Computed values

When SrPd3Si (space group Imma) is calculated with r²SCAN, the reflectance at a wavelength of 450 nm is 53 %, the reflectance at a wavelength of 550 nm is 51 %, the reflectance at a wavelength of 633 nm is 51 % and the reflectance at a wavelength of 650 nm is 50 %.